Calculated properties

Task: estimate the r2SCAN+rVV10 result for triclinic C14H20O4 (space group P-1, No. 2).
Answer: ⟨V_Bader⟩(C) 7.0 Å3, ⟨V_Bader⟩(H) 5.9 Å3 and ⟨V_Bader⟩(O) 15.8 Å3